Task: estimate the rev-vdW-DF2 result for Co(CH₃N(CH₂)CH₂CH₂N(CH₃)CH₃)Cl₂/CoSi₂(110) (Co/Si-terminated) (remark: some starts fell apart, so it may be short-lived).
Answer: smallest bond length between Co of the adsorbate and Si of the surface 2.17 Å, d_min(Co_ads-Co_surf) 2.49 Å, smallest bond length between C of the adsorbate and Si of the surface 1.94 Å, smallest bond length between N of the adsorbate and Si of the surface 2.10 Å, smallest bond length between Cl of the adsorbate and Co of the surface 2.29 Å and maximum C–N bond distance in the adsorbate 1.49 Å

Q: What does rev-vdW-DF2 give for adsorbed Co(CH₂CHCH₂)(CO)₃ on CoSi(100) (mixed Co/Si termination, 14.1 Si/nm² preadsorbed) (lateral cell area: 1.56 nm²) (remark: the surface itself rearranges)?
A: The smallest bond length between Co of the adsorbate and Si of the surface is 2.59 Å and the smallest bond length between C of the adsorbate and Si of the surface is 1.95 Å.